At the r2SCAN+rVV10 level, C10H11Cl4GaN2 (Cmc21, #36) shows an a-axis hole effective mass of 1.8 m₀, a hole effective mass along the b axis of 2.0 m₀ and an effective mass of holes in the c direction of 14 m₀.

According to r²SCAN, Ag3RuCl2F6 (C2/m, #12) has an effective mass of holes at an angle of 10° to [101] of 1.3 m₀, a hole effective mass along the b axis of 2.1 m₀ and an effective mass of holes at 28° to the c-axis of 4.7 m₀.

At the r2SCAN+rVV10 level, MnTi2S6 (P-3m1, #164) shows a m_h* (ab plane) of 0.49 m₀ and an effective mass of holes in the c direction of 0.45 m₀.

At the r2SCAN+U level, Ba6La2Fe4O15 (Cc) shows an effective hole mass along a direction 2° from the a axis of 8.4 m₀, a hole effective mass at 2° from the c* axis of 18 m₀ and a hole effective mass along the b axis of 22 m₀.

At the r2SCAN+rVV10 level, Pb(AsF6)2 (P-4m2, #115) shows a m_h* (ab plane) of 1.6 m₀.

According to r2SCAN+rVV10, RbTlCuCl5 (C2/c) has a hole mass 3° off the bc-plane normal of 3.6 m₀, a hole effective mass along the b axis of 4.8 m₀ and an effective mass of holes at 3° to the c-axis of 8.0 m₀.

According to r2SCAN+rVV10, Rb4CaCl6 (R-3c, #167) has a m_h* (ab plane) of 19 m₀ and an effective mass of holes in the c direction of 24 m₀.

According to r²SCAN, CeThS4 (P4/mmm, #123) has a m_h* (ab plane) of 0.78 m₀ and an effective mass of holes in the c direction of 0.56 m₀.

At the r²SCAN level, MgHgS2 (Pmc21, #26) shows an a-axis hole effective mass of 0.56 m₀, an effective mass of holes in the c direction of 2.4 m₀ and a hole effective mass along the b axis of 2.9 m₀.

At the r²SCAN level, BaIn(BO3)F2 (P63/m, #176) shows a m_h* (ab plane) of 3.9 m₀.

According to r2SCAN+rVV10, C4H7N3O4S (P21/c, #14) has an a-axis hole effective mass of 1.8 m₀ and a hole effective mass along the b axis of 16 m₀.

At the r2SCAN+U level, Rb2NaMnF6 (I4/mmm, #139) shows a m_h* (ab plane) of 16 m₀ and an effective mass of holes in the c direction of 6.4 m₀.

At the r²SCAN level, NaBaAlS3 (Pnma, #62) shows an effective mass of holes in the c direction of 0.31 m₀ and a hole effective mass along the b axis of 2.8 m₀.

At the r²SCAN level, CsNaPuO3 (P21/m, #11) shows a hole effective mass along the b axis of 0.83 m₀.

According to r2SCAN+rVV10, Fr4BeBi2 (R-3m, #166) has a m_h* (ab plane) of 1.2 m₀ and an effective mass of holes in the c direction of 1.3 m₀.

At the r²SCAN level, Ba3Lu2O5Se (P4/mmm, #123) shows a m_h* (ab plane) of 0.87 m₀.